Formula; Space group; System; Method; Result
Co₃Al₃Si; R-3m; -; DFT-r2SCAN; formation energy -0.4 eV/atom
PbSiO₄; I4₁/amd; -; r2SCAN+rVV10; theoretical band gap 1.0 eV
InAl₇N₈; Cm; Co at an interstitial site; r2SCAN, against HSE06's band edges; "defect's donor level, below the conduction-band bottom 0.89 eV; defect's deepest level, from the nearer band edge 1.62 eV; defect's acceptor level, above the valence-band top 4.22 eV"
Zr₃SbO₈; P1; -; DFT-r2SCAN; "density 5.94 g/cm³; energy above competing phases 59 meV/atom; cohesive energy 6.65 eV/atom"
Ag₃Ge₅As₄P₂(110) slab; I-42m; -; DFT-r2SCAN; work function 5.0 eV
HfGeTe; P4/nmm; -; r2SCAN+rVV10; "mean surface energy of the equilibrium shape 0.62 J/m²; share of the equilibrium shape on its main form of face 64 %; flatness of the equilibrium shape 3.75; elongation of the equilibrium shape 1; sphericity of the equilibrium shape 0.70; formation energy of a 5 nm particle -0.627 eV per atom"
monoclinic tungsten dioxide(11-2) slab; -; -; r2SCAN+U; surface energy 1.9 J/m2
KF·4H₂O; P2₁/c; -; G0W0@r2SCAN; "theoretical least direct gap by G0W0 with spin-orbit coupling 10.01 eV; theoretical excess of the least direct gap over the band gap by G0W0 with spin-orbit coupling 0.04 eV"